Simulation summary

| compound | theory | remark | result |
|---|---|---|---|
| P on N's site beside a vacancy of N in free-standing monolayer h-BN | rev-vdW-DF2 | depends on the cell's size; not checked against measurements | formation energy when neutral (from black P and N2 gas) 10.57 eV |
| single Ga atom adsorbed on a suspended 2H-MoS2 monolayer | HSE06 | depends on the cell's size; not checked against measurements | neutral-state formation energy with the Ga chemical potential set to elemental solid Ga 1.50 eV |
| complex of F_S and an adjacent in-plane V_S in a free-standing 2H-phase WS2 monolayer | rev-vdW-DF2 | not checked against measurements | E_f(q=0), references F2 gas and α-S 2.68 eV |
| Ta on W's site in free-standing monolayer WSe2 (2H) under 4% biaxial tension | r2SCAN+rVV10 | not checked against measurements | E_f(q=0), references bcc Ta and bcc W -1.12 eV |
| CH2 on Te's site in free-standing monolayer 2H-MoTe2 | r2SCAN+rVV10 | a lower bound, as the guest's own compounds aren't counted; not checked against measurements | neutral-defect formation energy (molybdenum-rich, C from graphite, H from gaseous H2) 1.19 eV; neutral-defect formation energy (tellurium-rich, C from graphite, H from gaseous H2) 1.53 eV |
| Hf_Se defect in a free-standing 2H-MoSe2 monolayer | rev-vdW-DF2 | a lower bound, as the guest's own compounds aren't counted; not checked against measurements | neutral defect formation energy under Mo-rich conditions, with μ_Hf referenced to hcp Hf 1.58 eV; neutral defect formation energy under Se-rich conditions, with μ_Hf referenced to hcp Hf 2.51 eV |
| free-standing 1T-PtS2 ML with CH in place of one S atom | rev-vdW-DF2 | not checked against measurements | formation energy when neutral (from graphite, H2 gas and α-S) 2.87 eV |